Simulation summary

Compound  Space group  System  Functional  Remark  Result
near-interface indium dangling bond (backed by two arsenic atoms and one oxygen atom) in a stack of HfO$_2$ on indium-terminated InAs(001)  -  0.3 Å into the InAs from interface 1, the upper cation-terminated (001) face of InAs against HfO2, total charge 0, reaction: among the atoms of In• + HF, a step that breaks As-In and F-H and forms As-H  HISS  one path at one site in one model; a more direct path may be much lower; not checked against measurements  reverse activation energy 0.95 eV
m-ZrO$_2$  -  substitutional Sr impurity at the Zr site, charge -1, spin 1/2, about C1 symmetry, nucleus: Sr with 7 O at 2.29 to 2.49 Å, part of the defect, 2.38 Å from the atom with the most spin  r2SCAN on HSE06 geometries  this charge is never the stable one  integrated spin magnetization in the atom's Voronoi volume 0.017 electrons
oxygen vacancy near the a-Al$_2$O$_3$/β-Ga$_2$O$_3$($\bar{2}$01) interface  -  3.3 Å into the β-Ga2O3 from interface 1, at a site bonded to 3 Ga, Fermi level at the VBM of β-Ga2O3, against O2 molecules  HSE  one site in one model; not checked against measurements  E^f (q = +2) -1.41 eV; E^f (q = +1) 1.85 eV; E^f (q = 0) 4.71 eV
diamond (C)  -  Mg–C defect pair (Mg$_{C}$–C$_{i}$), in its lowest form at each charge  HSE  -  E(-/2-) - E$_{VBM}$ 4.45 eV; pressure dependence of the (-1/-2) level above E$_V$, d(E$_T$ − E$_V$)/dP 2 meV/GPa; pressure dependence of the (-1/-2) level depth below E$_C$, d(E$_C$ − E$_T$)/dP 3 meV/GPa
Mn_6/β-Mo$_2$N(001) (bare surface)  -  lowest flat-lying form  GGA-PBEsol  -  shortest intracluster Mn–Mn distance 2.45 Å; nearest-neighbour distance to surface N 1.89 Å; Bader charge transfer from the cluster to the support (positive when the cluster loses electrons) 0.95 e; μ$_{spin}$(cluster), Hirshfeld 8.2 Bohr magnetons; cluster–support adhesion energy, E$_{adh}$ (gas-phase cluster fixed in the adsorbed geometry as reference, positive for binding) 15.83 eV
a-InZnO (In:Zn = 1:1)  -  In atom (bonded to 5 O and 1 H; to 6 O without the defect; 1.99 Å from the defect) at an O vacancy holding two H (charge +2; as one H on metal and a hydroxyl; the missing O was bonded to 3 In; nearest metals In at 1.9 Å, In at 2.3 Å, In at 2.7 Å, Zn at 3.3 Å and Zn at 3.4 Å)  LAK on r2SCAN geometries  such values missed their lab check, which had only other elements; a learned potential made the glass; includes a lasting rearrangement of the glass; the sign means little, as η is near 1  ¹¹⁵In quadrupolar coupling constant C_Q 109 MHz
amorphous In-Ga-Zn oxide (In:Ga:Zn = 2:3:1)  -  Ga atom (with a share of the trapped electrons; neighbours O at 1.84, 1.92 and 1.93 Å; nearest metal In at 2.75 Å; 1.98 Å from the defect) at an O vacancy (charge 0; the missing O was bonded to 1 In, 1 Ga and 1 Zn; nearest metals In at 1.8 Å, Ga at 2.0 Å, Zn at 2.2 Å, In at 3.3 Å and In at 3.5 Å)  HSE06 ΔSCF on r2SCAN geometries  not checked against measurements; a learned potential made the glass; includes a lasting rearrangement of the glass  XPS chemical shift ΔE$_b$ of the Ga 2p level relative to its mean in the defect-free film -0.13 eV
Nb diffusion along the Σ11 (113)[1$\bar{1}$0] symmetric tilt grain boundary in fcc Ir  -  -  RPBE  the same calculation in r2SCAN missed its lab check  sum of migration energy along [1$\bar{1}$0] and any defect formation energy 2.58 eV; sum of migration energy along [33$\bar{2}$] and any defect formation energy 3.56 eV; activation energy in the easiest direction minus the bulk value -1.52 eV; Q$_{gb}$ − Q$_v$ + E$_{seg}$ (minimum over directions, E$_{seg}$ < 0 for segregation) -1.61 eV
aq. reaction producing SiF$_4$ + AsH$_3$ from HF + SiF$_3$(AsH$_2$)  -  undissociated molecules at 1 mol/L in pure water, no explicit solvent  LC-ωPBE-D3(BJ)/SMD//B3LYP-D4  checked against only a few measurements; the continuum hydrates HF too weakly  G(products) − G(reactants) at 25 °C -84.8 kJ mol⁻¹
CH$_3$ on Ru(0001) with 3.1 Me-amd nm⁻² preadsorbed  -  1.59 nm² cell, Me-amd: N,N'-dimethylacetamidinate  rev-vdW-DF2  this method missed its lab check on clean surfaces  chemisorption or physisorption energy (negative if bound) -1.89 eV
gas-phase reaction Sr(Me-amd)2 → Sr(Me-amd) + Me-amd  -  Me-amd: N,N'-dimethylacetamidinato  a collision-limit estimate on r2SCAN-D4//PBE0-D3(BJ)  not checked against measurements  log₁₀ of the upper-bound high-pressure-limit rate coefficient in s⁻¹ at 200 °C -20.5; log₁₀ of the upper-bound high-pressure-limit rate coefficient in s⁻¹ at 300 °C -13.3; log₁₀ of the upper-bound high-pressure-limit rate coefficient in s⁻¹ at 400 °C -8.3
(111)-oriented germanium in which every top surface atom carries one H atom  -  etch step (*Ge)SiH(OH)2 + HF(g) + H2O(g) → *GeH + H2O(g) + SiHF(OH)2(g) (HF breaking the last Si-Ge back bond, with H2O as the proton's relay), 1.25 nm² cell  transition-state theory on r2SCAN+rVV10  this method missed its lab check on barriers  log₁₀[k(25 °C)/s⁻¹] for reaction from the adsorbed complex -5.5; log₁₀[k(250 °C)/s⁻¹] for reaction from the adsorbed complex 1.6; log₁₀[k(600 °C)/s⁻¹] for reaction from the adsorbed complex 5.4
wurtzite AlN co-doped with Ca (8.33% of cation sites) and Ti (8.33% of cation sites)  -  (0001) film at -2% biaxial strain, one quasi-random Al40Ca4Ti4N48 cell, lowest unconstrained path found for polarization reversal in 48 formula units  r2SCAN+rVV10  not checked against measurements  ferroelectric switching energy barrier 89.2 meV per formula unit
Au  Fm-3m  Zr on Au's site  GGA-PBEsol  this method missed its lab check  ΔE^f (hydrostatic, ΔV/V$_0$ = -1.5%) 60 meV; ΔE^f (hydrostatic, ΔV/V$_0$ = +1.5%) -57 meV; ΔE$_f$ at -2% biaxial strain in the (111) plane 2 meV; ΔE$_f$ at +2% biaxial strain in the (111) plane -84 meV; strain-induced shift in formation energy, uniaxial stress along [100], ε = -1% -2 meV; strain-induced shift in formation energy, uniaxial stress along [100], ε = +1% -8 meV
a-InGaO (In:Ga = 1:5)  -  O atom (bonded to 3 Ga; 3.11 Å from the defect) at interstitial H (charge -1; as a hydroxyl; nearest metals Ga at 2.3 Å, Ga at 2.5 Å, Ga at 2.6 Å, Ga at 2.7 Å and Ga at 2.9 Å)  HSE06 on r2SCAN geometries  such values missed their lab check; a learned potential made the glass; metals trap two of the electrons, and in HSE06 such forms are almost never as stable as charge +1; includes a lasting rearrangement of the glass  C_Q (e²qQ/h) of ¹⁷O 6.18 MHz
InAl3As4  P-43m  interstitial B, an ordered alloy  r2SCAN with HSE06 band edges  a charge may not be stable; a lower state may be missing  E(3+/+) - E$_{VBM}$ 0.09 eV; E$_{CBM}$ - E(3+/+) 2.06 eV
N1 Zr1  #225  copper atoms randomly occupying zirconium lattice sites, 12.0 per 100 lattice sites, or 24% of the Zr sites  GGA-PBEsol  the lattice partly rebuilt itself on relaxing; not fully relaxed  typical spacing from one copper atom to the closest other copper atom 2.56 Å; typical nearest-neighbor distance from Cu to Zr 2.75 Å; typical nearest-neighbor distance from Cu to N 1.89 Å; typical spacing from one zirconium atom to the closest other zirconium atom 3.16 Å; typical nearest-neighbor distance from Zr to N 2.17 Å; typical spacing from one nitrogen atom to the closest other nitrogen atom 3.01 Å
Sn-O scission by HF(aq) in Sn(OH)$_3$-OSn(OH)$_2$CH$_3$ (Sn-oxo resist cluster model)  -  3 further explicit waters, etchant at 1 mol/L, a path on which the metal first binds the new group  PBE0-D3(BJ)/SMD//B3LYP-D4  this method missed its lab check; includes the metal's uptake of water; the metal may hold too few waters; forms with a further bridge, which can be much lower, were left out  G(reactant complex) − G(separated reactants) at 25 °C -38.0 kJ mol⁻¹; relative Gibbs energy of TS1 (Sn-F bond forming and H transfer, 25 °C, separated reactants taken as zero) -1.4 kJ mol⁻¹; G$_{rel}$ of the intermediate after coordination of a new non-water ligand to the metal and before bond cleavage (25 °C, reference: separated reactants) -59.9 kJ mol⁻¹; ΔG(isolated reactants → transition state 2) for cleavage of the Sn–O bond at 25 °C -26.5 kJ mol⁻¹; relative free energy of the product complex (PC) at 25 °C, with the sum of the isolated reactants set to zero -48.9 kJ mol⁻¹
gaseous C2Cl4  -  name: tetrachloroethylene  binary-encounter-Bethe (BEB) theory on G0W0 levels//ωB97X-D3(BJ)  not checked against measurements  electron energy at the ionization cross section maximum 71 eV
hydroxylated m-HfO$_2$($\bar{1}$11) with 2.3 terminal and 2.3 bridging OH groups per nm²  -  reaction O-AlMe(OiPr)* + H2O → O-Al(OH)(OiPr)* + CH4 (co-reactant's ligand exchange; following O-H* + AlMe2(OiPr) → O-AlMe(OiPr)* + CH4; the grafted Al is bonded to one O and one OH of the surface), 1.31 nm² cell  transition-state theory on ωB97M-V//r2SCAN+rVV10  r2SCAN+rVV10 missed its lab check on barriers; a higher saddle may lie on the way; the barrier may be largely the molecule's release from another site  log10 of the reaction rate per free site in s⁻¹ from the gas at 1 Torr and 400 °C -2.7; lg(k/s⁻¹), adsorbed state → TS, at 100 °C -12.5; lg(k/s⁻¹), adsorbed state → TS, at 200 °C -7.2; lg(k/s⁻¹), adsorbed state → TS, at 300 °C -3.8; lg(k/s⁻¹), adsorbed state → TS, at 400 °C -1.3
a 3-atom Ru cluster on bare GaAs(110)  -  lowest form found, including any reaction with the surface  rev-vdW-DF2  the same calculation in r2SCAN+rVV10 missed its lab check; an atom lies within the surface; it reacts with the surface, and a lower structure may well be missing  per-atom dissociation energy of the supported cluster into isolated adatoms 0.73 eV
GaN(10-10), with one F on each top Ga and one H on each top N  -  Mo atom (in Cl2MoO2; bonded to 2 O and 2 Cl, and to 2 F of the surface) of reacted MoO2Cl2 (turned into Cl2FMoO2 (with F from the slab, on F and Ga)), coverage 1.01 per nm²  r2SCAN+rVV10  other products may be lower  shortest Mo-O bond distance 1.65 Å; max. Mo-O bond distance 1.83 Å; bond length d(Mo-Cl) 2.36 Å; smallest r(Mo–F) to a substrate atom 1.85 Å; longest Mo–F bond length to the surface 2.47 Å; height h above the top non-H atom of the adsorbate-free slab 1.6 Å
zinc-blende GeSi  F-43m  Mn on Si's site  HSE  unreliable, as a larger cell changes the relaxation energy greatly; this method missed its lab check on levels  d$_{FC}$ (electron capture, initial charge state 0) 0.14 eV
Ga-doped polar orthorhombic ZrO$_2$ (Pca2₁) with Ga on 6.25% of cation sites and charge-compensating vacancies on 1.56% of O sites  -  (001) film at +2% biaxial strain, one quasi-random Zr30Ga2O63 cell, lowest unconstrained path found for polarization reversal in 32 formula units  r²SCAN  not checked against measurements  ferroelectric switching energy barrier 50.3 meV per formula unit